[r2SCAN on HSE06 geometries] HfZrO4 (HZO) (Pc), Sc(Hf)–Ta(Hf) pair, ferroelectric orthorhombic phase with alternating (001) planes of Hf and Zr, q = +1, S = 1/2, near-C1 symmetry: sum of Hf atomic spin populations = -0.01 electrons, sum of O atomic spin populations = 1.04 electrons, sum of Sc atomic spin populations = -0.01 electrons, sum of Ta atomic spin populations = 0.00 electrons, sum of Zr atomic spin populations = -0.02 electrons
[DD-PBE0 on HSE06 geometries] monoclinic hafnium oxide, Nb(Hf)–V(O) pair, -3 charge state, total spin 1, O site with 3 bonds to Hf averaging 2.08 Å, approximate point group C1 (remark: the ground state is unsure): sum of Hf atomic spin populations = 0.20 electrons, sum of Nb atomic spin populations = 1.48 electrons, sum of O atomic spin populations = 0.32 electrons